- Ni substituting for Al at the Σ5 (210)[001] symmetric tilt grain boundary in CsCl-type NiAl, 1.36 solute atoms per nm²: r2SCAN meta-GGA minimum Ni-Ni distance 2.53 Å, shortest nickel-aluminum distance 2.60 Å, Q_Bader of solute Ni -0.63 e, dilation normal to the GB plane relative to the clean GB -0.04 Å
- NiSi [Pnma], MnP-type, b < a < c, uniaxial tension along [100], all other stress components relaxed: r2SCAN meta-GGA shortest Ni–Ni bond length at peak stress among bonds present in the unstrained crystal 2.65 Å, longest Ni–Ni bond length at peak stress (bonds as defined in the unstrained crystal) 2.75 Å, d_min(Ni–Si) at peak stress (neighbor pairs of the unstrained lattice) 2.28 Å, length of the longest original Ni–Si bond at the stress maximum 2.40 Å, shortest Si–Si bond length at peak stress among bonds present in the unstrained crystal 2.65 Å, longest Si–Si bond length at peak stress (bonds as defined in the unstrained crystal) 2.65 Å